Calculated properties

Q: What does r2SCAN meta-GGA give for O-deficient site (V_O) with added S close to the a-Al2O3/a-In3GaZn2O8 interface (0.4 Å into the a-Al2O3 from interface 1) (remark: one site in one model; the same calculation in HSE06 missed its lab check)?
A: The transition level above valence band of amorphous In3GaZn2O8 (+2/0) is 0.86 eV.

Task: estimate the r2SCAN meta-GGA result for In vacancy near the amorphous HfO2/amorphous In3GaZn2O8 interface (3.2 Å into the a-In3GaZn2O8 from interface 1) (remark: one site in one model; a metastable level in HSE06; the glass itself may hold the carrier; the same calculation in HSE06 missed its lab check).
Answer: transition level above valence band of amorphous In3GaZn2O8 (-1/-2) 0.94 eV and transition level above valence band of amorphous In3GaZn2O8 (-2/-3) 0.62 eV